Simulation summary

Within r2SCAN meta-GGA, the Y-Ga-Al compound Y₃Ga₄Al₂ (C2/m, #12) is found to have a stiffness matrix element C11 of 145 GPa, a stiffness matrix element C12 of 44.2 GPa, a stiffness matrix element C13 of 33.0 GPa, a stiffness matrix element C22 of 189 GPa, a stiffness matrix element C23 of 44.9 GPa and a stiffness matrix element C33 of 157 GPa.

Within r2SCAN meta-GGA, the Ta-V-Rh compound Ta₃V₃Rh₂ (R32, #155) is found to have a stiffness matrix element C11 of 376 GPa, a stiffness matrix element C12 of 152 GPa, a stiffness matrix element C13 of 173 GPa, a stiffness matrix element C33 of 352 GPa, a stiffness matrix element C44 of 135 GPa and a stiffness matrix element C14 of 33.9 GPa.

Within r2SCAN meta-GGA, RhPO₄ (rhodium phosphate) (Imma, #74) is found to have a stiffness matrix element C11 of 219 GPa, a stiffness matrix element C12 of 54.1 GPa, a stiffness matrix element C13 of 58.0 GPa, a stiffness matrix element C22 of 288 GPa, a stiffness matrix element C23 of 43.8 GPa and a stiffness matrix element C33 of 316 GPa.

ordered Zr₀.₅Ti₁.₅Cu (P4mm, #99) was studied in r2SCAN meta-GGA, where its stiffness matrix element C11 equals 200 GPa, its stiffness matrix element C12 equals 77.0 GPa, its stiffness matrix element C13 equals 106 GPa, its stiffness matrix element C33 equals 172 GPa, its stiffness matrix element C44 equals 76.8 GPa and its stiffness matrix element C66 equals 46.3 GPa.